formula & space group & system & functional & remark & result & experiment \\
\hline
Ca4Zr4SnGe7O28 & P1 & - & r²SCAN & - & modulus of rigidity 49 GPa; E 130 GPa & - \\
Ba$_4$Ga$_4$SnSe$_{12}$ & No. 114 & - & HSE06 & - & calculated minimum direct energy gap 2.43 eV; calculated SOC-corrected band gap 2.29 eV & band gap 2.16 eV (tetragonal) \\
Ni$_{25}$Si$_9$ & No. 147 & - & PBEsol, harmonic & - & lowest Γ-point optical phonon frequency (PBEsol, negative if imaginary) -47 1/cm; highest Γ-point phonon frequency without LO-TO splitting (PBEsol) 427 1/cm; PBEsol-calculated frequency of the lowest-lying cell-doubling phonon (negative for an unstable mode) -34 1/cm; PBEsol frequency of the most unstable phonon mode (negative, or 0 if no mode is unstable) -47 1/cm; upper edge of the PBEsol phonon spectrum 427 1/cm & - \\
Pd$_2$F$_5$ & No. 2 & - & HSE06 & - & calculated minimum direct energy gap 2.37 eV & - \\
chalcopyrite MgSnAs$_2$ & - & - & LDA & - & average volume per atom 27 Å3/atom & - \\
Na2CrO4 & Cmcm & (010) surface & r2SCAN+U & - & H$_2$O adsorption energy at a metal or metalloid cation site -0.77 eV; NH$_3$ adsorption energy at a metal or metalloid cation site -0.63 eV; E$_{ads}$(H$_2$O) − E$_{ads}$(NH$_3$) on a metal or metalloid ion -0.14 eV & - \\
Ba2HgI6 & P21/c & - & HSE06 & - & calculated minimum direct energy gap 2.61 eV & - \\
BaPd$_6$Ga$_4$ & No. 187 & neutral vacant gallium site ($\mathrm{Va_{Ga}}$), Ga-rich limit & r²SCAN & - & defect formation enthalpy ΔH$_f$ 1.4 eV & - \\
ScTi$_3$N$_4$ & No. 166 & - & r²SCAN & - & calculated band gap 0.0 eV & - \\
Ag2ZnIn2S5 & Cm & P on S's site & the study of a defect (r2SCAN, against HSE06's band edges) & - & defect formation energy at mid-gap under the most favorable growth conditions 1.01 eV & - \\
TlSe-type InGaTe$_2$ & No. 140 & neutral vacant tellurium site ($\mathrm{Va_{Te}}$) & r2SCAN+rVV10 & - & vacancy-induced change in total magnetic moment 0.00 μ_B & - \\
ZrZnAl$_2$(212) surface & No. 123 & - & r²SCAN & - & vacuum work function 4.2 eV & - \\
NbMo$_4$ & No. 12 & - & r²SCAN & - & average volume per atom 16 Å3/atom & - \\
InAsTe3 & P21/c & - & r2SCAN+rVV10 & - & density 5.68 g/cm³; energy relative to the most stable decomposition products 95 meV per atom; crystal binding energy relative to isolated atoms 2.77 eV per atom & - \\
In$_2$Ga$_4$O$_9$ & No. 12 & - & r²SCAN & - & density 6.17 g/cm³; energy relative to the most stable decomposition products 9 meV per atom; crystal binding energy relative to isolated atoms 4.78 eV per atom & - \\
TiNbOs & No. 63 & - & r²SCAN & - & modulus of rigidity 118 GPa; E 302 GPa & - \\
HfTa3C2 & P-3m1 & - & r²SCAN & - & average volume per atom 14 Å3/atom & - \\
Ag$_2$BeSnS$_4$ & No. 82 & - & DD-RSH-CAM with spin-orbit coupling & - & calculated band gap 2.5 eV & - \\
Mo$_2$SeS$_3$ & No. 11 & - & the Wannier-Mott model (on r2SCAN's masses and permittivity) & by the Wannier-Mott model & calculated E$_b$ of the optical-gap exciton 0.04 eV & - \\
Au$_7$Hg & No. 225 & - & PBEsol & - & density 18.83 g/cm³; energy relative to the most stable decomposition products 12 meV per atom; DOS at E$_F$ 0.33 per eV per atom & - \\
BaPd$_5$As$_2$(110) surface & No. 71 & - & RPBE & - & surface energy per unit area 0.5 J/m^2 & - \\
Re$_2$B$_3$ & No. 194 & - & r²SCAN & - & density 13.90 g/cm³; energy relative to the most stable decomposition products 13 meV per atom; crystal binding energy relative to isolated atoms 7.06 eV per atom; DOS at E$_F$ 0.29 per eV per atom & - \\
Ca$_7$ZnSn$_{16}$O$_{40}$ & No. 42 & - & HSE06 & - & formation energy -1.9 eV per atom & - \\
TiV2C2 & Immm & (010) surface & PBEsol & - & surface energy per unit area 2.5 J/m^2 & - \\
Ti$_{12}$SnSb$_3$(114) surface & No. 47 & - & r²SCAN & - & surface energy per unit area 1.6 J/m^2 & - \\
La$_2$ZnBi$_4$ & No. 115 & - & r2SCAN+rVV10 & - & magnetization M 0.0 μ_B/atom & - \\
AgCd$_2$AlSe$_4$(110) surface & No. 121 & - & r²SCAN & - & surface energy per unit area 0.4 J/m^2 & - \\
Pb$_{15}$FeS$_{48}$ & No. 8 & - & r2SCAN+rVV10 & - & density 4.74 g/cm³; energy relative to the most stable decomposition products 99 meV per atom; crystal binding energy relative to isolated atoms 3.35 eV per atom & - \\
hexagonal Tb(OH)3 & P63/m & - & r²SCAN & - & density 5.74 g/cm³; energy relative to the most stable decomposition products -28 meV per atom & density 5660 kg/m³ (hexagonal) \\
Zn$_2$TaN$_3$(100) surface & No. 36 & - & band alignment (HSE06, as a correction to r2SCAN+rVV10) & - & HSE06 limiting barrier height for carriers from GaAs 0.99 eV; E$_v$(GaAs) − E$_v$ (HSE06, lowest-energy facet) 1.05 eV; electron injection barrier from GaAs at the most stable face (HSE06) 0.99 eV & - \\
CaCd$_{23}$Be$_6$Se$_{30}$ & No. 1 & - & HSEsol & - & magnetization M 0.0 μ_B/atom & - \\
Zr$_5$Sn$_3$C(11$\bar{2}$2) surface & No. 193 & - & r²SCAN & - & surface energy per unit area 1.6 J/m^2 & - \\